DFT results

Compound & Space group & Functional & Calculated E$_g$ (direct) [eV] \\
\hline
Be$_6$BCl$_3$F$_{12}$ & R$\bar{3}$m, #166 & HSE06 & 6.22 \\